First-principles data

Crystal, Space group, Case, Theory, Result
aluminum nitride (AlN), -, "(Zn_Al + Zr_Al) complex, charge -1, spin 1/2, about Cs symmetry, nucleus: Al with 4 N at 1.86 to 1.91 Å, 3.32 Å from the atom with the most spin, mean of 2 alike", HSE06, ²⁷Al C_Q -3.43 MHz; η 0.66; spin density integrated over the atom's Voronoi cell 0.011 electrons; s-orbital spin population in the atom's PAW sphere 0.001 electrons; atomic p spin population ρ_p (PAW sphere) 0.003 electrons; d-orbital spin population in the atom's PAW sphere 0.002 electrons
α-alumina, No. 167, "(C_O + F_O) complex, charge 0, spin 1/2, about C1 symmetry, nucleus: Al with 5 O at 1.88 to 2.06 Å and 1 C at 1.90 Å, 1.9 Å from the atom with the most spin", DD-PBE0 on HSE06 geometries, ²⁷Al C_Q -14.4 MHz; spin density integrated over the atom's Voronoi cell 0.022 electrons
HZO (HfZrO4), No. 7, "(Al_Hf + C_O) complex, polar orthorhombic phase, Hf and Zr in alternate (001) planes, charge 0, spin 1/2, on the O site with 2 Hf and 1 Zr at a mean 2.11 Å, about C1 symmetry, nucleus: Al with 3 O at 1.77 to 1.85 Å and 1 C at 1.93 Å, part of the defect, 1.93 Å from the atom with the most spin", r2SCAN on HSE06 geometries, ²⁷Al C_Q -18.6 MHz; spin density integrated over the atom's Voronoi cell 0.009 electrons